r2SCAN meta-GGA run on BOTi3 (Pmn2_1) finished: bulk modulus B_0 = 193 GPa